Computed values

Compound, Symmetry, Case, Functional, Remark, Result, experiment
MoWSe2Te2, "P-6m2, No. 187", -, r²SCAN, -, hole effective mass mh* harmonically averaged over directions 0.973 m_e, -
NaLiS2, P63/mmc, -1.5% biaxial strain in the (0001) plane, GGA-PBEsol, -, hole effective mass mh* harmonically averaged over directions 0.680 m_e; elastic strain energy 2.276 meV/atom; ⟨σ∥⟩ (tension positive) -1.208 GPa, -
layered α-lithium aluminate, -, -, r²SCAN+D3(BJ), -, hole effective mass mh* harmonically averaged over directions 1.729 m_e, -
AlScBi2O6, "P4/mmm, No. 123", pressure: 6 GPa, GGA-PBE, doubtful, hole effective mass mh* harmonically averaged over directions 1.424 m_e, -
Bi2O2S, I4/mmm, -, GGA-PBE, -, hole effective mass mh* harmonically averaged over directions 0.660 m_e, -
Mg5S3SeTe, "Imm2, No. 44", -, GGA-PBE, doubtful, hole effective mass mh* harmonically averaged over directions 0.658 m_e, -
SnSi2O6, "C2, No. 5", pressure: 9 GPa, r²SCAN, -, hole effective mass mh* harmonically averaged over directions 2.563 m_e, -
ordered Hf0.25Ti0.75O2, "Cm, No. 8", (010) plane strained biaxially by +2.4%, GGA-PBEsol, doubtful, hole effective mass mh* harmonically averaged over directions 4.499 m_e; elastic strain energy 13.63 meV/atom, -
Sc2Al3BN6, Cm, -, GLLB-SC, -, hole effective mass mh* harmonically averaged over directions 1.835 m_e, -
ordered In0.5Al0.5P, "R3m, No. 160", (0001) plane strained biaxially by +2%, vdW-DF-cx, -, hole effective mass mh* harmonically averaged over directions 0.287 m_e, -
MoSSe, "P6_3mc, No. 186", [1-100] axis strained uniaxially by +1.6%, PBE+D3(BJ), -, "hole effective mass mh* harmonically averaged over directions 0.751 m_e; elastic strain energy 2.654 meV/atom; σ (uniaxial, tension positive) 2.997 GPa", -
TaScAl2O7, "Cmmm, No. 65", -, GGA-PBE, doubtful, hole effective mass mh* harmonically averaged over directions 0.798 m_e, -
WNbCsO6, "Imma, No. 74", (100) plane strained biaxially by +4.5%, GGA-PBEsol, doubtful, hole effective mass mh* harmonically averaged over directions 1.700 m_e, -
lithium carbonate, "C2/m, No. 12", -, r²SCAN, doubtful, hole effective mass mh* harmonically averaged over directions 2.615 m_e, -
GaAlNd2O6, "R-3, No. 148", pressure: 15 GPa, GGA-PBE, doubtful, hole effective mass mh* harmonically averaged over directions 6.748 m_e, -
Pb2Zn2SSe3, Pm, -, PBE+SOC, -, hole effective mass mh* harmonically averaged over directions 0.295 m_e, -
SnHfSr2O6, "P4/mmm, No. 123", pressure: 2 GPa, GGA-PBE, -, hole effective mass mh* harmonically averaged over directions 1.276 m_e, -
SnHf3O8, "C222, No. 21", -, GGA-PBEsol, doubtful, hole effective mass mh* harmonically averaged over directions 2.912 m_e, -
ZrFe2PbO6, "R3, No. 146", [0001] axis strained uniaxially by +1%, GGA-PBE, doubtful, hole effective mass mh* harmonically averaged over directions 1.786 m_e, -
orthorhombic mercuric oxide, -, -, r²SCAN, -, hole effective mass mh* harmonically averaged over directions 1.282 m_e, -
nickel germanate, "Fd-3m, No. 227", (001) plane strained biaxially by -0.75%, r²SCAN, -, hole effective mass mh* harmonically averaged over directions 1.529 m_e; maximum spin magnetic moment on a single atom 1.657 Bohr magnetons; elastic strain energy 1.267 meV/atom; ⟨σ∥⟩ (tension positive) -2.489 GPa, "unstrained Ni2GeO4 (spinel, Fd-3m): ordered moment 2.2 μB (for Ni, neutron diffraction)"
HfGe2SiO8, "Pm, No. 6", at the lattice parameters of HfTi2SiO8, GGA-PBEsol, -, hole effective mass mh* harmonically averaged over directions 1.585 m_e, -
ordered WS0.25Se1.75, "P3m1, No. 156", -, GGA-PBE, -, hole effective mass mh* harmonically averaged over directions 0.966 m_e, -
Ge2CO6, C2, +3% shear strain between [010] and [100], r²SCAN, -, hole effective mass mh* harmonically averaged over directions 3.570 m_e, -